Q: What does the RPA on formation and cohesion (on r2SCAN's orbitals) give for Zr2TaTe6 (C2/m) (remark: from hcp Zr)?
A: The ACFDT-RPA formation energy is -0.77 eV atom⁻¹.